{"formula": "(2,4-dimethylpentadienyl)(ethylcyclopentadienyl)ruthenium adsorbed on bare θ-TaN(0001), ending in Ta", "case": "coverage 1.12 per nm², intact", "xc": "r²SCAN+rVV10", "remark": "this method missed its lab check; the program warned about an electronic state; partly dissociated, with a bond stretched by over 18%; the surface is metastable, as it has a lower form; at best metastable, as a reacted form is lower in r2SCAN+rVV10", "E_slab+ads − E_slab − E_ads,free [eV]": -5.54}
{"formula": "clean RuO2(110) slab", "case": "removal of one surface atom as Ru(g), surface unit cell of 1.18 nm²", "xc": "rev-vdW-DF2//r²SCAN+rVV10", "remark": "not checked against measurements; an upper bound; its electronic state is in doubt", "ΔE_removal at the most favorable site found, with any ligands drawn from the surface [eV]": 8.45}
{"formula": "reaction AlCl* + H* → Al* + HCl* on Al-terminated γ-TiAl(110)", "xc": "harmonic transition-state theory on RPBE//rev-vdW-DF2", "log10 of the site-normalized forward rate constant in s⁻¹ at unit coverages, 200 °C": -14.0, "log10 of the site-normalized forward rate constant in s⁻¹ at unit coverages, 300 °C": -9.2, "log10 of the site-normalized forward rate constant in s⁻¹ at unit coverages, 400 °C": -5.8, "log10 of the backward rate constant in site⁻¹ s⁻¹ at 300 °C and unit coverages": 10.1}
{"formula": "thermal atomic layer deposition of ruthenium on Ru(0001) from alternating pulses of RuCl4 and AlH3(N(CH3)3)", "case": "doses: 10 Pa for 2 s then 100 Pa for 10 s, with 5 s purges", "xc": "a mean-field microkinetic model on RPBE//rev-vdW-DF2 (worse than guessing on published processes)", "remark": "this model missed its lab check; saturation is unsure, as dense layers rebuild the surface; the cycles deposit an excess of the co-reactant's metal, off the film's composition, with solid C favoured; the co-reactant alone keeps depositing its own metal", "net growth per cycle (GPC) of Ru at 300 °C [atoms/nm²]": 18, "net growth per cycle (GPC) of Ru at 400 °C [atoms/nm²]": 20}
{"formula": "wurtzite ZnO with Mg on 4.17% of the cation sites", "case": "stress-free, one quasi-random Zn46Mg2O48 cell", "xc": "DFT (PBEsol)", "remark": "not checked against measurements", "unit-cell parameter a [Å]": 3.231, "c lattice parameter [Å]": 5.210}
{"formula": "dissociation of adsorbed CH2C(CH2)CCH into adsorbed CH2C(CH)CCH and adsorbed H on the Ru/Si-terminated (110) surface of CsCl-type RuSi", "xc": "RPBE//rev-vdW-DF2", "reaction barrier measured from the adsorbed reactant [eV]": 0.72}
{"formula": "amorphous SiO2 surface with OH at an areal density of 4.1 nm⁻²", "case": "F atom (in a molecule with no bond to the surface; bonded to C; F-C 1.31 Å; one of 4 alike) of intact adsorbed hexafluorobutadiene, coverage = 0.69/nm2", "xc": "PBEsol ΔSCF on r²SCAN+rVV10 geometries", "remark": "its lab check passed, but had no case like this; one small patch, and a learned potential made the glass; the surface is metastable, as it has a lower form", "binding energy Eb of the fluorine 1s level with respect to the vacuum level of the surface without adsorbates (calibrated to one measured line) [eV]": 693.89}
{"formula": "Zn-substituted NiSi2(111) (Si-terminated, one Si → Zn, site depth 1.4 Å)", "xc": "BEEF-vdW on rescaled rev-vdW-DF2 geometries", "remark": "the same calculation in rev-vdW-DF2 missed its lab check on pure metals", "energy to replace one silicon atom with zinc using the elemental solids as reservoirs [eV]": 0.16, "impurity segregation energy, E(this site) − E(same site type 4.6 Å deep) [eV]": 0.44}
{"formula": "bare (111) face of copper", "case": "reaction Ru(tmm)(CO)3 → Ru(CO)3* + tmm* (Ru(tmm)(CO)3 = tricarbonyl(trimethylenemethane)ruthenium) at a full inhibitor layer of butylamine (bound by BuNH2 → C4H10N* + ½ H2; 6.1 per nm²), 10 Pa gas pressure, 1.48 nm² cell", "xc": "transition-state theory on rev-vdW-DF2//r²SCAN+rVV10", "remark": "not checked against measurements; a surface atom is drawn up, over an unknown barrier; from a constrained structure, not a true saddle; its electronic state is in doubt; with estimated vibrations", "Arrhenius activation energy of the reaction from the adsorbed state at 250 °C [eV]": 3.17, "log k (base 10, k in s⁻¹) for the surface reaction from the adsorbed state at 250 °C": -17.2, "log10 of the reactive sticking probability at 250 °C": -33.5}
{"formula": "amorphous InGaZnO4 (a-InGaZnO4)", "case": "O atom (neighbours Ga at 1.89 Å (which has 4 O), Zn at 2.00 Å (4 O), Zn at 2.12 Å (4 O), Zn at 2.13 Å (4 O); 2.41 Å from the defect) at an O vacancy (charge 0; the missing O was bonded to 1 In and 3 Zn; nearest metals In at 1.5 Å, Zn at 2.0 Å, Zn at 2.1 Å, Zn at 2.2 Å and Ga at 3.9 Å)", "xc": "HSE06 ΔSCF on r²SCAN geometries", "remark": "not checked against measurements; a learned potential made the glass", "ΔEB(O 1s) with respect to the pristine-film O average [eV]": 0.61}
{"formula": "CrO2Cl + HCl abstraction channel of the gas-phase H + CrO2Cl2 reaction", "xc": "r²SCAN-D4//ωB97X-D3(BJ)", "remark": "the same calculation in ωB97M-V missed its lab check on activation energies", "doublet TS enthalpy relative to isolated reactants (T = 298 K) [kJ mol⁻¹]": -7.5}
{"formula": "gas-phase reaction [Be(OiPr)2]2 → 2 Be(OiPr)2", "xc": "a collision-limit estimate on r²SCAN-D4//PBE0-D3(BJ)", "remark": "not checked against measurements", "log10(k∞,max/s⁻¹) at 200 °C": -5.0, "log10(k∞,max/s⁻¹) at 300 °C": -0.3, "log10(k∞,max/s⁻¹) at 400 °C": 3.0}
{"formula": "beta-gallium sesquioxide", "case": "tungsten at the gallium position (W_Ga), 6-fold O-coordinated Ga site, mean distance 2.00 Å, total magnetic moment 1 μB for q = +2 and 2 μB for q = +1", "xc": "HISS", "remark": "the host also self-traps holes; such values missed their lab check", "PL FWHM (0 K, hole capture, initial charge +1) [eV]": 0.57}
{"formula": "I adatom on Co(0001)", "xc": "detailed balance with unit sticking on optB88-vdW//rev-vdW-DF2", "remark": "the same calculation in rev-vdW-DF2 missed its lab check on binding energies", "log10 of the thermal desorption rate constant k_des in s⁻¹ at 200 °C": -19.7, "log10 of the thermal desorption rate constant k_des in s⁻¹ at 300 °C": -13.8, "log10 of the thermal desorption rate constant k_des in s⁻¹ at 400 °C": -9.7}
{"formula": "gas-phase reaction ScCl2(OEt) → ScCl2 + OEt", "xc": "a collision-limit estimate on ωB97M(2)//PBE0-D3(BJ)", "remark": "not checked against measurements", "log10(k∞,max/s⁻¹) at 200 °C": -35.8, "log10(k∞,max/s⁻¹) at 300 °C": -26.2, "log10(k∞,max/s⁻¹) at 400 °C": -19.5}
{"formula": "Ir(acac)3 adsorbed on Ir(111) precovered with 3.7 NH per nm²", "case": "1.61 nm² cell, acac: acetylacetonate", "xc": "RPBE//rev-vdW-DF2", "remark": "the same calculation in rev-vdW-DF2 missed its lab check on clean surfaces; the search may have missed a lower arrangement of the layer", "chemisorption or physisorption energy (negative if bound) [eV]": 0.35}